Simulation summary

CuZnP (R3m, No. 160); DFT-r2SCAN; electric field gradient (EFG) Vzz at copper nuclei: 8.36 ×10²¹ V/m²; asymmetry parameter of the electric field gradient at Cu: 0.00; size of the Cu NMR quadrupolar coupling CQ: 44.5 MHz; highest ν_NQR(Cu): 22.2 MHz; electric field gradient (EFG) Vzz at zinc nuclei: -3.46 ×10²¹ V/m²; asymmetry parameter of the electric field gradient at Zn: 0.01
Cs2SrCl4 (Pbam, No. 55); r2SCAN+rVV10; formation enthalpy: -2.6 eV per atom
Ca2YNpN4 (P2/m, No. 10); DFT-r2SCAN; mean net atomic charge of Ca from Bader analysis: 1.45 e; mean net atomic charge of Y from Bader analysis: 1.99 e; mean net atomic charge of Np from Bader analysis: 2.17 e; mean net atomic charge of N from Bader analysis: -1.77 e
BaCuZn4 (C2/m, No. 12); DFT-r2SCAN (remark: metallic, and in good metals electrons carry most of the heat); B/G ratio: 3.11; longitudinal elastic wave velocity (vl): 3.09 km/s; shear sound velocity: 1.47 km/s; mean sound velocity vm: 1.65 km/s; Debye temperature TD: 180 K; minimum phonon thermal conductivity: 0.45 W m-1 K-1